amorphous HfO2 with 6.7 OH per nm², (cyclopentadienyl)tris(dimethylamido)hafnium adsorbed on a full inhibitor layer of octylphosphonic acid (bound by OctPO3H2 + OH* → PC8H17O3* + H* + H2O; 5.0 per nm²), less one molecule per cell,, 1.19 nm² cell; transition-state theory on optB88-vdW//r²SCAN+rVV10 (remark: not checked against measurements; one patch of a glass that a learned potential made; the reference layer relaxed to a lower form; with estimated vibrations); Ea(molecular desorption, 250 °C) in the Arrhenius rate law: 0.99 eV; log10 of the rate constant for non-dissociative desorption in s⁻¹ at 150 °C: 7.3; log10 of the rate constant for non-dissociative desorption in s⁻¹ at 250 °C: 9.6; log10 of the rate constant for non-dissociative desorption in s⁻¹ at 350 °C: 11.1
OH-terminated amorphous SiO2 (4.1 OH nm⁻²), reaction O-[C3H9Si]* + Cu(hfac)2 → O-Cu(hfac)* + [C3H9Si]hfac (Cu(hfac)2 = bis(hexafluoroacetylacetonato)copper) at a full inhibitor layer of (dimethylamino)trimethylsilane (bound by SiMe3(NMe2) + H* → SiC3H9* + C2H7N; 2.8 per nm²), A = 1.45 nm², P = 10 Pa; transition-state theory on rev-vdW-DF2//r²SCAN+rVV10 (remark: not checked against measurements; crowded by its periodic images; one patch of a glass that a learned potential made; the slab has a lower form; with estimated vibrations); log10 of the forward rate constant from the adsorbed state (s⁻¹) at 250 °C: -13.3
pristine TiN(100), reaction 2 C2H5S* → C4H10S* + S* at a full inhibitor layer of ethanethiol (bound by EtSH → C2H5S* + ½ H2; 5.0 per nm²), 1.78 nm² periodic slab model; RPBE//r²SCAN+rVV10 (remark: r2SCAN+rVV10 missed its lab check on layers' densities and losses); reaction barrier: 1.81 eV
Cu(111) (clean surface), reaction Ru(EtCp)2 → C14H17Ru* + H* (by C-H scission; Ru(EtCp)2 = bis(ethylcyclopentadienyl)ruthenium) at a full inhibitor layer of thiophene (bound by thiophene → C4H3S* + ½ H2; 4.7 per nm²), less one molecule per cell,, 1.48 nm² periodic slab model; optB88-vdW//r²SCAN+rVV10 (remark: not checked against measurements); ETS relative to the separated reactants: 0.96 eV; transition-state energy relative to the adsorbed state: 2.07 eV; ΔETS = ETS(with inhibitor) − ETS(without inhibitor), best site on each surface: 0.79 eV; ΔE_rxn (separated reactants → adsorbed products): 0.27 eV